First-principles data

Al3Zr (zirconium trialuminide) (space group I4/mmm, #139), free-standing (001) nanofilm (thickness 2.8 nm), D0₂₃ structure, symmetric Al-terminated slab of 19 layers, cut 2.14 Å above the next layer containing both Al and Zr; r2SCAN (remark: not checked against measurements); excess energy over the bulk crystal (0 K, surplus atoms referred to Al metal) 0.109 eV/atom; excess energy per nominal surface area (0 K, surplus atoms referred to Al metal) 1.42 J/m²
zinc-blende GaAs (space group F-43m), B on Ga's site next to a vacancy of Ga, charge -2, spin 1/2, about Cs symmetry, nucleus: Ga with 4 As at 2.45 to 2.49 Å, 5.76 Å from the atom with the most spin; HSE06 (remark: the isotropic part lacks core polarization); isotropic ⁶⁹Ga hyperfine coupling a 35.7 MHz; axial ⁶⁹Ga hyperfine coupling b (A∥ = a + 2b) 5.83 MHz